First-principles data

Formula  Symmetry  Case  Functional  Remark  Result
La3PAs2  Immm, No. 71  (001) surface plane, d_slab = 12.9 Å  HSE  -  computed band gap Eg 0.1 eV
PdAu6Cu  P4/mmm, No. 123  Va_Au× center (next to 8 Au and 4 Pd), 32-atom simulation cell  HSE  -  DOS within ~0.4 eV of EF 0.252 states/eV per atom
RbScHgBr6  P312, No. 149  -  GGA-PBEsol  without LO-TO splitting  highest Γ-point phonon frequency 244 cm^-1
Mg3Gd  Fm-3m, No. 225  Mg_Gd× center, 32-atom cell, Mg-rich growth conditions  r²SCAN  not the ground state  formation enthalpy 0.2 eV